Compound & Method & Remark & k$_{AF}$ (T = 300 K) [W/mK] & α(300 K) [mm²/s] \\
\hline
melt-quenched amorphous Se$_{0.72}$Ge$_{0.28}$ & r2SCAN+rVV10 & a learned potential made the glass; this method failed its lab check; its conductivities tend to be low & 0.147 & 0.115 \\